Calculations on rhombohedral Fe$_{4}$Ni (space group R-3m) with r²SCAN yield a volume per atom of 12 Å³ per atom.

Calculations on the (101) surface of Sc5O7 (space group C2/m) with r²SCAN yield an E$_{vac}$ − E$_{F}$ of 2.7 eV.